Computed values

At the PET-MAD, on structures that it relaxed and DFT didn't level, the (101) surface of orthorhombic ScTcSi in Pnma (remark: on (101), nearest to Tc) shows a N2 dissociation barrier from the adsorbed state, with energies and relaxed structures from a machine-learned interatomic potential of 1.23 eV and a N2 dissociation final-state energy EFS (adjacent fragments, ML potential energies and geometries) of -4.17 eV.